Calculated properties

diamond cubic Si in Fd-3m, osmium at an interstitial site, N↑ − N↓ equivalent to 1 μB at q = +1 and 2 μB at q = 0; DD-r2SCAN (remark: such values missed their lab check); vertical PL energy, conduction band electron captured by the defect at q = +1 0.83 eV; vertical photoionisation energy for electron release from charge state 0 0.87 eV; vertical emission energy for radiative capture of a hole by the defect in charge state 0 0.27 eV; vertical optical ionization energy, hole to the valence band, initial charge state +1 0.32 eV
dissociative electron ionisation of an isolated SiHFClI molecule into SiHClI⁺, atomic fluorine and 2 outgoing electrons; ωB97M-V//ωB97X-D3(BJ) (remark: not checked against measurements); thermochemical threshold at 0 K 13.99 eV
amorphous TiO2 with 4.1×10¹⁴ OH/cm², reaction Ru(tmm)(CO)3 → Ru(tmm)(CO)2* + CO (Ru(tmm)(CO)3 = tricarbonyl(trimethylenemethane)ruthenium) at a full inhibitor layer of trimethoxy(propyl)silane (bound by Si(nPr)(OMe)3 + H* → SiC5H13O2* + CH4O; 2.0 per nm²), lateral cell area: 1.46 nm²; ωB97M-V//r2SCAN+rVV10 (remark: not checked against measurements; its electronic state is in doubt; one patch of a glass that a learned potential made); E_TS − E(separated reactants) 1.02 eV; activation barrier relative to the adsorbed state 1.74 eV; energy of the adsorbed products relative to the separated reactants 0.52 eV
bare amorphous Al2O3, Cl atom (in Cl3Ti; bonded to Ti, and to Al of the surface) of reacted TiCl4 (split into Cl3Ti (on Al and O) and Cl (on Al)), coverage 0.90 per nm²; PBEsol ΔSCF on r2SCAN+rVV10 geometries (remark: not checked against measurements; one small patch, and a learned potential made the glass; other products may be lower); Cl 2p3/2 CLS vs. Ti-bonded Cl in gas-phase TiCl4 -0.23 eV